Compound  Space group  Functional  Result
Ti2Se  C2/m, no. 12  r2SCAN  elastic stiffness C46 0.5 GPa
La4Mg5Ge6  Cmc2_1, no. 36  r2SCAN  G-modulus 46.2 GPa; elastic modulus 111 GPa; transverse contraction ratio 0.20; density ρ 4.99 g/cm^3; bulk modulus under hydrostatic loading 61.2 GPa; universal elastic anisotropy (A_U) 0.05
CaIr4Ga6  I-42m, no. 121  r2SCAN  average QTAIM atomic volume of Ca 13.6 Å3; average QTAIM atomic volume of Ir 22.8 Å3; average QTAIM atomic volume of Ga 15.6 Å3
KSnVTe4  Pm  r²SCAN+rVV10  separation of the two highest valence bands in the VBM spin channel 0.14 eV
Y2Co3NiGe4  P-4m2, no. 115  r2SCAN  electron occupation of the 4s subshell per germanium atom 1.4; E_F-referenced center of mass of the occupied Ge 4s partial DOS -9.17 eV; electron occupation of the 4p subshell per germanium atom 3.0; E_F-referenced center of mass of the occupied Ge 4p partial DOS -3.50 eV
Ag2Ta3TeS6  Amm2, no. 38  r2SCAN  ω_p 2.16 eV; square root of the mean-square Fermi velocity 3.43 ×10⁵ m/s; λ × ρ_0 37.7 ×10⁻¹⁶ Ω m²; ħω_p,min 1.77 eV; maximum plasma energy ħω_p 2.33 eV; product of resistivity and electron mean free path along the most favourable axis 32.8 ×10⁻¹⁶ Ω m²
CaFe2Si2  I4/mmm  r2SCAN  CIELAB lightness 76; CIELAB a* -1; CIE b* 4; metric chroma C*_ab 5
Sc6RhAu5  Cmmm, no. 65  r2SCAN  DOS at the Fermi level (SOC included) 0.56 per eV per atom